Relaxed structures from a DFT study of the reaction O-H* + InMe3 → O-InMe2* + CH4 (first ligand exchange) on amorphous Al2O3 with 7.2 OH per nm²

They can include metastable forms and reference structures, such as a clean host or a free molecule. Learned potentials proposed many of the starting structures, and made any amorphous part.

A slab (Al36C3H23InO61), relaxed in r2SCAN+rVV10 with the first 52 atoms held:
124
Lattice="10.3634 0 0 -0.0736 10.699 0 0 0 27.5" pbc="T T F"
H 0.559 4.656 6
H 9.607 0.713 6.199
H 5.632 10.403 6.731
O 0.467 5.129 6.829
O 9.748 10.666 6.761
H 9.216 6.821 7.071
O 5.081 10.394 7.52
H 5.85 3.325 7.611
H 1.074 0.032 7.696
O 8.667 6.339 7.703
O 9.895 2.857 7.856
O 7.309 9.059 7.923
O 7.394 1.112 8.008
O 5.21 2.731 8.013
O 2.407 3.369 8.13
Al 9.449 4.684 8.081
Al 1.776 5.05 8.104
O 2.843 6.349 8.106
Al 8.641 10.293 8.097
O 1.708 0.529 8.281
Al 1.059 2.227 8.485
Al 5.694 1.061 8.626
O 7.882 4.029 8.639
O 9.609 8.793 8.656
Al 8.473 2.212 8.85
Al 5.698 9.097 8.78
Al 8.071 7.672 8.858
O 3.776 9.044 9.201
Al 3.864 3.176 9.336
O 0.419 4.942 9.326
O 9.387 0.712 9.424
Al 3.141 7.388 9.432
O 4.031 1.361 9.509
O 6.329 7.542 9.528
Al 2.936 10.63 9.5
O 5.972 10.427 9.972
Al 6.879 4.149 10.114
O 0.801 2.328 10.245
O 5.134 4.168 10.174
Al 10.305 8.272 10.16
O 1.593 7.613 10.329
O 9.011 7.104 10.36
O 7.605 2.534 10.503
O 2.728 4.054 10.619
Al 0.226 0.58 10.739
O 4.096 6.629 10.674
Al 0.954 4.024 10.781
O 1.936 10.629 10.955
O 7.274 5.504 11.122
Al 5.875 6.843 11.183
O 9.971 9.604 11.252
Al 4.009 4.947 11.604
Al 5.896 10.12 11.639
Al 8.891 5.938 11.7
O 10.051 4.546 11.952
Al 8.019 1.815 12.084
Al 1.985 7.267 12.082
O 9.746 1.325 12.223
O 6.373 8.445 12.188
O 4.395 10.536 12.485
O 6.905 0.546 12.569
O 2.467 5.646 12.563
O 5.235 5.967 12.618
O 0.261 7.421 12.663
Al 2.562 10.389 12.7
O 4.5 3.572 12.781
Al 10.095 9.124 12.897
O 2.738 8.524 13.062
O 7.635 3.113 13.189
O 2.302 1.431 13.317
O 8.604 5.931 13.507
O 0.882 10.22 13.533
Al 0.413 1.202 13.715
Al 3.485 2.584 13.848
Al 6.007 3.336 13.775
Al 9.665 4.368 13.803
Al 7.056 8.508 13.869
Al 5.327 0.231 14.041
O 8.808 8.629 13.962
Al 2.255 5.357 14.305
Al 5.119 6.14 14.322
O 0.278 2.912 14.355
O 5.077 1.912 14.493
O 0.536 5.514 14.535
Al 9.951 7.044 14.466
H 1.245 3.257 14.669
O 2.581 3.732 14.788
O 6.479 7.147 14.798
O 6.605 9.995 14.777
O 6.04 4.715 14.915
O 3.483 6.558 14.871
Al 2.847 8.334 14.942
O 3.823 10.019 14.864
O 9.447 0.894 14.984
Al 7.629 5.641 15.089
O 0.974 8.047 15.176
O 8.639 4.146 15.339
Al 8.043 10.622 15.659
Al 9.15 2.514 15.808
H 3.714 10.28 15.797
O 8.842 6.742 15.94
H 0.82 8.394 16.064
H 2.307 0.948 16.245
H 8.559 7.594 16.343
O 7.63 1.547 16.36
O 3.025 8.594 16.686
O 8.447 9.356 16.765
H 6.889 1.81 16.907
H 3.405 2.143 16.972
C 2.801 1.257 17.172
O 10.118 2.726 17.261
H 2.962 7.853 17.287
H 3.43 0.435 17.524
H 10.246 3.655 17.473
H 8.864 9.557 17.609
H 0.202 9.745 18.54
In 1.23 1.634 18.648
H 9.31 0.15 19.043
C -0.069 10.598 19.167
H 1.774 4.214 19.46
C 1.418 3.331 19.997
H 0.071 10.3 20.207
H 0.461 3.571 20.464
H 2.135 3.123 20.794

A slab (Al36C3H23InO61), relaxed in r2SCAN+rVV10 with the first 52 atoms held:
124
Lattice="10.3634 0 0 -0.0736 10.699 0 0 0 27.5" pbc="T T F"
H 0.559 4.656 6
H 9.607 0.713 6.199
H 5.632 10.403 6.731
O 0.467 5.129 6.829
O 9.748 10.666 6.761
H 9.216 6.821 7.071
O 5.081 10.394 7.52
H 5.85 3.325 7.611
H 1.074 0.032 7.696
O 8.667 6.339 7.703
O 9.895 2.857 7.856
O 7.309 9.059 7.923
O 7.394 1.112 8.008
O 5.21 2.731 8.013
O 2.407 3.369 8.13
Al 9.449 4.684 8.081
Al 1.776 5.05 8.104
O 2.843 6.349 8.106
Al 8.641 10.293 8.097
O 1.708 0.529 8.281
Al 1.059 2.227 8.485
Al 5.694 1.061 8.626
O 7.882 4.029 8.639
O 9.609 8.793 8.656
Al 8.473 2.212 8.85
Al 5.698 9.097 8.78
Al 8.071 7.672 8.858
O 3.776 9.044 9.201
Al 3.864 3.176 9.336
O 0.419 4.942 9.326
O 9.387 0.712 9.424
Al 3.141 7.388 9.432
O 4.031 1.361 9.509
O 6.329 7.542 9.528
Al 2.936 10.63 9.5
O 5.972 10.427 9.972
Al 6.879 4.149 10.114
O 0.801 2.328 10.245
O 5.134 4.168 10.174
Al 10.305 8.272 10.16
O 1.593 7.613 10.329
O 9.011 7.104 10.36
O 7.605 2.534 10.503
O 2.728 4.054 10.619
Al 0.226 0.58 10.739
O 4.096 6.629 10.674
Al 0.954 4.024 10.781
O 1.936 10.629 10.955
O 7.274 5.504 11.122
Al 5.875 6.843 11.183
O 9.971 9.604 11.252
Al 4.009 4.947 11.604
Al 5.876 10.119 11.641
Al 8.894 5.93 11.707
O 10.069 4.551 11.96
Al 8.003 1.812 12.09
Al 1.99 7.277 12.08
O 9.729 1.321 12.199
O 6.364 8.451 12.195
O 4.379 10.548 12.499
O 6.873 0.548 12.58
O 2.475 5.651 12.564
O 5.233 5.974 12.619
O 0.279 7.429 12.67
Al 2.547 10.398 12.688
O 4.488 3.601 12.806
Al 10.099 9.134 12.902
O 2.745 8.53 13.068
O 7.601 3.108 13.18
O 2.293 1.445 13.299
O 8.626 5.928 13.514
O 0.888 10.239 13.524
Al 0.372 1.222 13.71
Al 3.507 2.546 13.795
Al 6.008 3.346 13.807
Al 9.703 4.352 13.832
Al 7.069 8.517 13.875
Al 5.36 0.233 14.04
O 8.819 8.615 13.958
Al 2.26 5.397 14.295
Al 5.14 6.157 14.323
O 0.216 2.884 14.384
O 5.059 1.914 14.495
Al 9.951 7.048 14.465
O 0.561 5.521 14.556
H 1.608 3.336 14.805
O 2.572 3.711 14.796
O 6.495 7.153 14.801
O 6.62 9.995 14.793
O 9.402 0.835 14.917
O 6.033 4.728 14.926
O 3.494 6.554 14.881
Al 2.847 8.348 14.941
O 3.882 10.007 14.9
Al 7.646 5.634 15.107
O 0.984 8.055 15.18
O 8.636 4.149 15.34
Al 9.2 2.497 15.737
Al 8.044 10.627 15.7
O 8.858 6.748 15.941
H 3.899 10.072 15.873
H 0.802 8.419 16.056
O 7.661 1.563 16.364
H 8.582 7.596 16.359
O 3.05 8.623 16.683
O 8.484 9.351 16.787
H 7.134 1.862 17.113
O 10.096 2.544 17.262
H 0.416 3.213 17.347
H 3.002 7.91 17.317
H 8.674 9.553 17.708
H 7.203 4.007 17.822
H 6.265 2.748 18.658
C 7.11 3.44 18.753
H 9.774 10.615 19.027
In 9.035 2.511 19.313
H 7.999 10.602 19.296
H 6.829 4.152 19.531
C 9.024 0.344 19.606
H 0.216 4.75 19.733
H 1.142 3.325 20.241
C 0.155 3.792 20.253
H 9.185 0.073 20.65
H 10.261 3.999 21.293

A slab (Al36C3H23InO61), relaxed in r2SCAN+rVV10 with the first 52 atoms held:
124
Lattice="10.3634 0 0 -0.0736 10.699 0 0 0 27.5" pbc="T T F"
H 0.559 4.656 6
H 9.607 0.713 6.199
H 5.632 10.403 6.731
O 0.467 5.129 6.829
O 9.748 10.666 6.761
H 9.216 6.821 7.071
O 5.081 10.394 7.52
H 5.85 3.325 7.611
H 1.074 0.032 7.696
O 8.667 6.339 7.703
O 9.895 2.857 7.856
O 7.309 9.059 7.923
O 7.394 1.112 8.008
O 5.21 2.731 8.013
O 2.407 3.369 8.13
Al 9.449 4.684 8.081
Al 1.776 5.05 8.104
O 2.843 6.349 8.106
Al 8.641 10.293 8.097
O 1.708 0.529 8.281
Al 1.059 2.227 8.485
Al 5.694 1.061 8.626
O 7.882 4.029 8.639
O 9.609 8.793 8.656
Al 8.473 2.212 8.85
Al 5.698 9.097 8.78
Al 8.071 7.672 8.858
O 3.776 9.044 9.201
Al 3.864 3.176 9.336
O 0.419 4.942 9.326
O 9.387 0.712 9.424
Al 3.141 7.388 9.432
O 4.031 1.361 9.509
O 6.329 7.542 9.528
Al 2.936 10.63 9.5
O 5.972 10.427 9.972
Al 6.879 4.149 10.114
O 0.801 2.328 10.245
O 5.134 4.168 10.174
Al 10.305 8.272 10.16
O 1.593 7.613 10.329
O 9.011 7.104 10.36
O 7.605 2.534 10.503
O 2.728 4.054 10.619
Al 0.226 0.58 10.739
O 4.096 6.629 10.674
Al 0.954 4.024 10.781
O 1.936 10.629 10.955
O 7.274 5.504 11.122
Al 5.875 6.843 11.183
O 9.971 9.604 11.252
Al 4.009 4.947 11.604
Al 5.887 10.119 11.643
Al 8.889 5.938 11.703
O 10.049 4.542 11.947
Al 8.014 1.812 12.084
Al 1.989 7.264 12.084
O 9.745 1.325 12.216
O 6.373 8.449 12.198
O 4.39 10.536 12.507
O 6.893 0.548 12.575
O 2.475 5.644 12.568
O 5.235 5.97 12.62
O 0.265 7.421 12.657
Al 2.556 10.385 12.687
O 4.51 3.568 12.774
Al 10.094 9.121 12.895
O 2.737 8.529 13.065
O 7.633 3.111 13.182
O 2.31 1.42 13.327
O 8.605 5.928 13.51
O 0.883 10.218 13.528
Al 0.411 1.198 13.705
Al 3.495 2.58 13.83
Al 6.014 3.337 13.781
Al 9.667 4.362 13.795
Al 7.066 8.509 13.882
O 8.817 8.624 13.962
Al 5.351 0.229 14.052
Al 2.265 5.354 14.316
Al 5.134 6.143 14.327
O 0.294 2.905 14.355
O 5.074 1.911 14.5
O 0.543 5.502 14.51
Al 9.957 7.033 14.451
H 1.271 3.261 14.648
O 2.588 3.717 14.789
O 6.49 7.149 14.813
O 6.639 10.006 14.796
O 6.048 4.714 14.911
O 3.494 6.556 14.873
Al 2.847 8.324 14.942
O 3.907 9.97 14.918
O 9.445 0.901 14.96
Al 7.639 5.629 15.125
O 0.988 8.023 15.169
O 8.656 4.134 15.324
Al 8.064 10.646 15.68
Al 9.194 2.522 15.811
O 8.867 6.744 15.926
H 3.922 10.019 15.892
H 0.873 8.214 16.11
O 7.668 1.574 16.388
H 8.594 7.579 16.358
O 3.005 8.607 16.691
O 8.489 9.397 16.804
H 7.007 1.84 17.028
H 0.944 5.727 17.013
H 0.713 2.438 17.302
O 10.149 2.677 17.276
H 2.897 7.881 17.308
H 7.267 4.137 17.539
H 8.889 9.608 17.649
C 0.881 5.828 18.097
H 7.489 5.809 18.071
H 0.565 6.849 18.332
C 7.631 4.763 18.358
H 1.862 5.654 18.543
In 9.752 4.393 18.819
H 6.992 4.571 19.222
H 0.823 2.709 20.468
C 10.208 3.182 20.569
H 9.46 2.399 20.705
H 10.227 3.791 21.474

A slab (Al36C3H23InO61), relaxed in r2SCAN+rVV10 with the first 52 atoms held:
124
Lattice="10.3634 0 0 -0.0736 10.699 0 0 0 27.5" pbc="T T F"
H 0.559 4.656 6
H 9.607 0.713 6.198
H 5.632 10.403 6.731
O 0.467 5.129 6.828
O 9.748 10.666 6.761
H 9.216 6.821 7.071
O 5.081 10.394 7.52
H 5.85 3.325 7.611
H 1.074 0.032 7.696
O 8.667 6.339 7.703
O 9.895 2.857 7.856
O 7.309 9.059 7.923
O 7.394 1.112 8.008
O 5.21 2.731 8.013
O 2.407 3.369 8.13
Al 9.449 4.684 8.081
Al 1.776 5.05 8.104
O 2.843 6.349 8.106
Al 8.641 10.293 8.097
O 1.708 0.529 8.281
Al 1.059 2.227 8.485
Al 5.694 1.061 8.626
O 7.882 4.029 8.639
O 9.609 8.793 8.656
Al 8.473 2.212 8.85
Al 5.698 9.097 8.78
Al 8.071 7.672 8.858
O 3.776 9.044 9.201
Al 3.864 3.176 9.336
O 0.419 4.942 9.326
O 9.387 0.712 9.424
Al 3.141 7.388 9.432
O 4.031 1.361 9.509
O 6.329 7.542 9.528
Al 2.936 10.63 9.5
O 5.972 10.427 9.972
Al 6.879 4.149 10.114
O 0.801 2.328 10.245
O 5.134 4.168 10.174
Al 10.305 8.272 10.16
O 1.593 7.613 10.329
O 9.011 7.104 10.36
O 7.605 2.534 10.503
O 2.728 4.054 10.619
Al 0.226 0.58 10.739
O 4.096 6.629 10.674
Al 0.954 4.024 10.782
O 1.936 10.629 10.955
O 7.274 5.504 11.122
Al 5.875 6.843 11.183
O 9.971 9.604 11.252
Al 4.009 4.947 11.604
Al 5.889 10.118 11.642
Al 8.888 5.931 11.701
O 10.06 4.555 11.954
Al 8.012 1.818 12.089
Al 1.996 7.273 12.086
O 9.738 1.321 12.214
O 6.376 8.446 12.189
O 4.385 10.522 12.502
O 6.886 0.552 12.573
O 2.474 5.65 12.563
O 5.237 5.969 12.616
O 0.288 7.442 12.688
Al 2.546 10.402 12.695
O 4.512 3.573 12.769
Al 10.089 9.136 12.896
O 2.747 8.534 13.074
O 7.625 3.121 13.179
O 2.304 1.429 13.319
O 8.623 5.938 13.51
O 0.874 10.229 13.543
Al 0.383 1.21 13.723
Al 3.486 2.591 13.826
Al 6.01 3.331 13.784
Al 9.686 4.377 13.817
Al 7.065 8.505 13.871
Al 5.331 0.234 14.037
O 8.816 8.625 13.96
O 0.305 2.925 14.318
Al 2.271 5.346 14.304
Al 5.139 6.129 14.318
O 5.06 1.909 14.486
O 0.558 5.531 14.546
Al 9.977 7.062 14.475
H 1.24 3.246 14.658
O 2.629 3.738 14.801
O 6.49 7.143 14.801
O 6.589 9.983 14.774
O 9.39 0.93 14.949
O 6.055 4.713 14.917
O 3.501 6.554 14.861
Al 2.878 8.326 14.93
O 3.814 10.01 14.927
Al 7.65 5.64 15.094
O 1.025 8.068 15.229
O 8.658 4.151 15.339
Al 8.005 10.665 15.658
Al 9.118 2.519 15.883
O 8.858 6.764 15.94
H 3.848 10.269 15.864
H 0.828 8.393 16.118
O 7.551 1.578 16.325
H 8.556 7.612 16.336
O 3.208 8.361 16.727
O 8.396 9.409 16.782
H 4.384 1.288 16.995
H 6.85 1.744 16.962
H 0.751 10.406 17.03
H 3.29 7.48 17.101
O 10.105 2.513 17.281
H 9.066 9.618 17.444
H 5.443 10.654 17.397
H 0.14 3.322 17.599
C 4.668 0.55 17.75
C 0.912 10.113 18.071
H 0.445 9.141 18.272
In 3.043 9.838 18.459
H 4.996 1.098 18.638
H 0.509 0.173 18.691
H 4.738 8.212 19.887
H 3.075 7.647 20.137
C 3.71 8.533 20.062
H 3.678 9.044 21.025

A slab (Al36C2H19InO61), relaxed in r2SCAN+rVV10 with the first 52 atoms held:
119
Lattice="10.3634 0 0 -0.0736 10.699 0 0 0 27.5" pbc="T T F"
H 0.559 4.656 6
H 9.607 0.713 6.199
H 5.632 10.403 6.731
O 0.467 5.129 6.829
O 9.748 10.666 6.761
H 9.216 6.821 7.071
O 5.081 10.394 7.52
H 5.85 3.325 7.611
H 1.074 0.032 7.696
O 8.667 6.339 7.703
O 9.895 2.857 7.856
O 7.309 9.059 7.923
O 7.394 1.112 8.008
O 5.21 2.731 8.013
O 2.407 3.369 8.13
Al 9.449 4.684 8.081
Al 1.776 5.05 8.104
O 2.843 6.349 8.106
Al 8.641 10.293 8.097
O 1.708 0.529 8.281
Al 1.059 2.227 8.485
Al 5.694 1.061 8.626
O 7.882 4.029 8.639
O 9.609 8.793 8.656
Al 8.473 2.212 8.85
Al 5.698 9.097 8.78
Al 8.071 7.672 8.858
O 3.776 9.044 9.201
Al 3.864 3.176 9.336
O 0.419 4.942 9.326
O 9.387 0.712 9.424
Al 3.141 7.388 9.432
O 4.031 1.361 9.509
O 6.329 7.542 9.528
Al 2.936 10.63 9.5
O 5.972 10.427 9.972
Al 6.879 4.149 10.114
O 0.801 2.328 10.245
O 5.134 4.168 10.174
Al 10.305 8.272 10.16
O 1.593 7.613 10.329
O 9.011 7.104 10.36
O 7.605 2.534 10.503
O 2.728 4.054 10.619
Al 0.226 0.58 10.739
O 4.096 6.629 10.674
Al 0.954 4.024 10.781
O 1.936 10.629 10.955
O 7.274 5.504 11.122
Al 5.875 6.843 11.183
O 9.971 9.604 11.252
Al 4.009 4.947 11.604
Al 8.883 5.932 11.691
Al 5.939 10.139 11.669
O 10.063 4.56 11.963
Al 8.063 1.784 12.06
Al 1.979 7.271 12.081
O 9.812 1.377 12.201
O 6.331 8.413 12.178
O 7.225 0.339 12.453
O 2.457 5.644 12.56
O 5.231 5.946 12.61
O 4.434 10.552 12.573
O 0.271 7.464 12.705
Al 2.55 10.382 12.716
O 4.502 3.555 12.785
Al 10.047 9.16 12.897
O 2.755 8.518 13.055
O 7.576 3.022 13.193
O 2.287 1.432 13.317
O 8.628 5.953 13.499
O 0.864 10.219 13.548
Al 0.407 1.216 13.702
Al 3.462 2.593 13.822
Al 5.986 3.274 13.812
Al 9.717 4.405 13.814
Al 7.021 8.533 13.834
O 8.779 8.663 13.986
Al 5.036 0.125 14.27
Al 2.272 5.348 14.299
Al 5.131 6.121 14.307
O 0.296 2.927 14.359
O 4.992 1.873 14.54
Al 9.964 7.076 14.471
O 0.564 5.551 14.558
H 1.239 3.253 14.694
O 2.608 3.735 14.814
O 6.481 7.147 14.775
O 6.468 9.993 14.76
O 9.396 0.92 14.917
O 6.046 4.7 14.911
O 3.493 6.551 14.854
Al 2.862 8.324 14.919
O 3.542 10.048 15.009
Al 7.635 5.644 15.057
O 8.656 4.169 15.299
O 1.017 8.058 15.252
Al 7.946 10.69 15.546
Al 9.128 2.529 15.806
O 8.838 6.768 15.936
H 0.764 8.511 16.065
O 7.541 1.618 16.234
H 8.505 7.612 16.304
H 0.489 10.464 16.54
O 3.275 8.334 16.741
O 8.297 9.48 16.751
H 6.925 1.789 16.948
In 3.126 10.459 17.151
O 10.043 2.592 17.27
H 3.074 7.569 17.281
H 8.921 9.727 17.437
H 5.058 1.649 17.527
H -0.005 3.458 17.531
C 1.01 10.481 17.498
H 5.846 0.036 17.679
C 4.983 0.644 17.947
H 0.74 0.666 18.03
H 0.782 9.576 18.07
H 4.921 0.721 19.032

A slab (Al36C2H19InO61), relaxed in r2SCAN+rVV10 with the first 52 atoms held:
119
Lattice="10.3634 0 0 -0.0736 10.699 0 0 0 27.5" pbc="T T F"
H 0.559 4.656 6
H 9.607 0.713 6.199
H 5.632 10.403 6.731
O 0.467 5.129 6.829
O 9.748 10.666 6.761
H 9.216 6.821 7.071
O 5.081 10.394 7.52
H 5.85 3.325 7.611
H 1.074 0.032 7.696
O 8.667 6.339 7.703
O 9.895 2.857 7.856
O 7.309 9.059 7.923
O 7.394 1.112 8.008
O 5.21 2.731 8.013
O 2.407 3.369 8.13
Al 9.449 4.684 8.081
Al 1.776 5.05 8.104
O 2.843 6.349 8.106
Al 8.641 10.293 8.097
O 1.708 0.529 8.281
Al 1.059 2.227 8.485
Al 5.694 1.061 8.626
O 7.882 4.029 8.639
O 9.609 8.793 8.656
Al 8.473 2.212 8.85
Al 5.698 9.097 8.78
Al 8.071 7.672 8.858
O 3.776 9.044 9.201
Al 3.864 3.176 9.336
O 0.419 4.942 9.326
O 9.387 0.712 9.424
Al 3.141 7.388 9.432
O 4.031 1.361 9.509
O 6.329 7.542 9.528
Al 2.936 10.63 9.5
O 5.972 10.427 9.972
Al 6.879 4.149 10.114
O 0.801 2.328 10.245
O 5.134 4.168 10.174
Al 10.305 8.272 10.16
O 1.593 7.613 10.329
O 9.011 7.104 10.36
O 7.605 2.534 10.503
O 2.728 4.054 10.619
Al 0.226 0.58 10.739
O 4.096 6.629 10.674
Al 0.954 4.024 10.781
O 1.936 10.629 10.955
O 7.274 5.504 11.122
Al 5.875 6.843 11.183
O 9.971 9.604 11.252
Al 4.009 4.947 11.604
Al 5.89 10.122 11.643
Al 8.892 5.941 11.711
O 10.055 4.547 11.954
Al 8.016 1.817 12.089
Al 1.978 7.26 12.08
O 9.745 1.326 12.212
O 6.372 8.445 12.19
O 4.383 10.524 12.504
O 6.89 0.554 12.572
O 2.476 5.647 12.573
O 5.24 5.966 12.616
O 0.26 7.421 12.662
Al 2.543 10.39 12.684
O 4.515 3.567 12.776
Al 10.086 9.121 12.897
O 2.735 8.529 13.043
O 7.636 3.113 13.196
O 2.3 1.423 13.323
O 8.613 5.93 13.517
O 0.878 10.213 13.537
Al 0.39 1.192 13.716
Al 3.481 2.59 13.827
Al 6.012 3.322 13.793
Al 9.671 4.368 13.811
Al 7.063 8.5 13.868
Al 5.307 0.223 14.047
O 8.811 8.635 13.971
Al 2.266 5.355 14.319
Al 5.141 6.13 14.317
O 0.288 2.903 14.352
O 5.05 1.901 14.504
O 0.545 5.498 14.537
Al 10.03 7.073 14.505
H 1.229 3.243 14.668
O 2.615 3.734 14.802
O 6.49 7.144 14.815
O 6.572 9.979 14.774
O 9.386 0.899 14.923
O 6.058 4.711 14.92
O 3.511 6.56 14.873
Al 2.779 8.307 14.901
O 3.808 9.977 14.918
Al 7.659 5.635 15.09
O 1.031 7.998 15.265
O 8.666 4.146 15.361
Al 8.004 10.651 15.634
Al 9.166 2.502 15.851
H 3.779 10.142 15.871
O 8.858 6.771 15.959
O 7.576 1.575 16.316
H 8.518 7.63 16.297
O 3.095 8.423 16.758
O 8.323 9.404 16.796
H 6.983 1.787 17.037
H 3.851 7.918 17.067
O 10.11 2.409 17.281
H 0.305 5.216 17.347
H 2.084 5.214 17.348
In 1.091 7.763 17.442
H 8.988 9.579 17.465
H 0.312 3.128 17.56
C 1.194 5.645 17.811
H 0.48 10.421 17.879
C 0.579 9.55 18.529
H 1.201 5.418 18.877
H 10.056 9.453 19.158
H 1.424 9.736 19.195

A slab (Al36C2H19InO61), relaxed in r2SCAN+rVV10 with the first 52 atoms held:
119
Lattice="10.3634 0 0 -0.0736 10.699 0 0 0 27.5" pbc="T T F"
H 0.559 4.656 6
H 9.607 0.713 6.199
H 5.632 10.403 6.731
O 0.467 5.129 6.829
O 9.748 10.666 6.761
H 9.216 6.821 7.071
O 5.081 10.394 7.52
H 5.85 3.325 7.611
H 1.074 0.032 7.696
O 8.667 6.339 7.703
O 9.895 2.857 7.856
O 7.309 9.059 7.923
O 7.394 1.112 8.008
O 5.21 2.731 8.013
O 2.407 3.369 8.13
Al 9.449 4.684 8.081
Al 1.776 5.05 8.104
O 2.843 6.349 8.106
Al 8.641 10.293 8.097
O 1.708 0.529 8.281
Al 1.059 2.227 8.485
Al 5.694 1.061 8.626
O 7.882 4.029 8.639
O 9.609 8.793 8.656
Al 8.473 2.212 8.85
Al 5.698 9.097 8.78
Al 8.071 7.672 8.858
O 3.776 9.044 9.201
Al 3.864 3.176 9.336
O 0.419 4.942 9.326
O 9.387 0.712 9.424
Al 3.141 7.388 9.432
O 4.031 1.361 9.509
O 6.329 7.542 9.528
Al 2.936 10.63 9.5
O 5.972 10.427 9.972
Al 6.879 4.149 10.114
O 0.801 2.328 10.245
O 5.134 4.168 10.174
Al 10.305 8.272 10.16
O 1.593 7.613 10.329
O 9.011 7.104 10.36
O 7.605 2.534 10.503
O 2.728 4.054 10.619
Al 0.226 0.58 10.739
O 4.096 6.629 10.674
Al 0.954 4.024 10.781
O 1.936 10.629 10.955
O 7.274 5.504 11.122
Al 5.875 6.843 11.183
O 9.971 9.604 11.252
Al 4.009 4.947 11.604
Al 8.883 5.932 11.692
Al 5.939 10.139 11.669
O 10.063 4.56 11.964
Al 8.063 1.785 12.06
Al 1.978 7.27 12.08
O 9.811 1.377 12.201
O 6.332 8.413 12.179
O 7.222 0.342 12.454
O 2.456 5.643 12.559
O 5.231 5.946 12.61
O 4.433 10.551 12.572
O 0.269 7.462 12.702
Al 2.55 10.381 12.715
O 4.502 3.555 12.785
Al 10.048 9.158 12.897
O 2.754 8.516 13.055
O 7.577 3.022 13.195
O 2.286 1.431 13.315
O 8.627 5.952 13.5
O 0.862 10.218 13.549
Al 0.406 1.216 13.701
Al 3.461 2.591 13.821
Al 5.986 3.274 13.813
Al 9.717 4.405 13.815
Al 7.021 8.532 13.836
O 8.78 8.662 13.987
Al 5.036 0.124 14.269
Al 2.272 5.347 14.298
Al 5.13 6.121 14.307
O 0.296 2.927 14.359
O 4.991 1.872 14.539
Al 9.963 7.076 14.473
O 0.564 5.553 14.559
H 1.24 3.253 14.694
O 2.606 3.734 14.813
O 6.48 7.147 14.776
O 6.469 9.992 14.761
O 9.396 0.92 14.916
O 6.045 4.7 14.912
O 3.49 6.55 14.853
Al 2.861 8.323 14.92
O 3.541 10.047 15.008
Al 7.634 5.643 15.058
O 8.656 4.169 15.3
O 1.014 8.061 15.254
Al 7.946 10.692 15.547
Al 9.131 2.529 15.806
O 8.836 6.766 15.937
H 0.744 8.573 16.026
O 7.542 1.618 16.236
H 8.506 7.61 16.308
H 0.484 10.511 16.558
O 3.282 8.333 16.739
O 8.301 9.482 16.752
H 6.938 1.784 16.962
In 3.13 10.455 17.15
O 10.043 2.587 17.272
H 3.059 7.573 17.28
H 8.919 9.734 17.442
H 5.069 1.638 17.484
H -0.002 3.451 17.534
C 1.015 10.483 17.511
H 5.847 0.025 17.691
C 4.987 0.647 17.936
H 0.76 0.65 18.08
H 0.782 9.56 18.051
H 4.919 0.759 19.017

A slab (Al36C2H19InO61), relaxed in r2SCAN+rVV10 with the first 52 atoms held:
119
Lattice="10.3634 0 0 -0.0736 10.699 0 0 0 27.5" pbc="T T F"
H 0.559 4.656 6
H 9.607 0.713 6.198
H 5.632 10.403 6.731
O 0.467 5.129 6.828
O 9.748 10.666 6.761
H 9.216 6.821 7.071
O 5.081 10.394 7.52
H 5.85 3.325 7.611
H 1.074 0.032 7.696
O 8.667 6.339 7.703
O 9.895 2.857 7.856
O 7.309 9.059 7.923
O 7.394 1.112 8.008
O 5.21 2.731 8.013
O 2.407 3.369 8.13
Al 9.449 4.684 8.081
Al 1.776 5.05 8.104
O 2.843 6.349 8.106
Al 8.641 10.293 8.097
O 1.708 0.529 8.281
Al 1.059 2.227 8.485
Al 5.694 1.061 8.626
O 7.882 4.029 8.639
O 9.609 8.793 8.656
Al 8.473 2.212 8.85
Al 5.698 9.097 8.78
Al 8.071 7.672 8.858
O 3.776 9.044 9.201
Al 3.864 3.176 9.336
O 0.419 4.942 9.326
O 9.387 0.712 9.424
Al 3.141 7.388 9.432
O 4.031 1.361 9.509
O 6.329 7.542 9.528
Al 2.936 10.63 9.5
O 5.972 10.427 9.972
Al 6.879 4.149 10.114
O 0.801 2.328 10.245
O 5.134 4.168 10.174
Al 10.305 8.272 10.16
O 1.593 7.613 10.329
O 9.011 7.104 10.36
O 7.605 2.534 10.503
O 2.728 4.054 10.619
Al 0.226 0.58 10.739
O 4.096 6.629 10.674
Al 0.954 4.024 10.782
O 1.936 10.629 10.955
O 7.274 5.504 11.122
Al 5.875 6.843 11.183
O 9.971 9.604 11.252
Al 4.009 4.947 11.604
Al 8.883 5.931 11.69
Al 5.937 10.14 11.67
O 10.062 4.559 11.962
Al 8.064 1.785 12.06
Al 1.981 7.271 12.08
O 9.812 1.377 12.202
O 6.33 8.413 12.178
O 7.221 0.344 12.454
O 2.458 5.645 12.561
O 5.232 5.946 12.609
O 4.432 10.551 12.574
O 0.273 7.466 12.706
Al 2.549 10.383 12.715
O 4.504 3.555 12.786
Al 10.046 9.161 12.897
O 2.756 8.518 13.056
O 7.581 3.024 13.195
O 2.286 1.432 13.318
O 8.627 5.952 13.498
O 0.864 10.218 13.547
Al 0.406 1.214 13.705
Al 3.462 2.593 13.823
Al 5.988 3.273 13.813
Al 9.713 4.4 13.813
Al 7.021 8.532 13.835
O 8.778 8.66 13.983
Al 5.036 0.124 14.271
Al 2.271 5.35 14.3
Al 5.133 6.118 14.306
O 0.295 2.925 14.361
O 4.992 1.872 14.541
Al 9.965 7.073 14.464
O 0.56 5.545 14.555
H 1.236 3.253 14.695
O 2.608 3.737 14.815
O 6.482 7.146 14.777
O 6.469 9.991 14.761
O 9.394 0.919 14.919
O 6.048 4.699 14.912
O 3.497 6.549 14.856
Al 2.863 8.323 14.918
O 3.545 10.045 15.014
Al 7.637 5.645 15.058
O 1.022 8.049 15.247
O 8.655 4.17 15.301
Al 7.945 10.691 15.548
Al 9.126 2.529 15.807
O 8.843 6.77 15.935
H 0.818 8.343 16.142
O 7.537 1.619 16.232
H 8.508 7.616 16.299
H 0.519 10.396 16.527
O 3.253 8.33 16.743
O 8.291 9.482 16.756
H 6.931 1.786 16.956
In 3.138 10.459 17.156
O 10.03 2.598 17.277
H 3.167 7.538 17.274
H 8.942 9.723 17.42
H -0.021 3.465 17.537
C 1.022 10.499 17.49
H 5.083 1.625 17.587
H 5.867 0.004 17.671
C 5.007 0.604 17.967
H 0.74 0.719 17.95
H 0.799 9.637 18.127
H 4.954 0.64 19.054
